Computed values

Calculations on cubic antiperovskite Ca₃SnO (with the lattice vectors of Ca₃PbO) with revTPSS yield a theoretical energy gap of 0.00 eV.

With PBE, we obtain for NbW₃S₂Se₆ (space group No. 8) a theoretical energy gap of 0.00 eV.

With PBEsol, we obtain for sodium platinum oxide (Na₂PtO₆) (space group No. 148) a theoretical energy gap of 0.84 eV.

Calculations on TiSiC2 (space group P3m1) (-2.4% uniaxial strain along [1-100]) with WC yield a theoretical energy gap of 0.79 eV.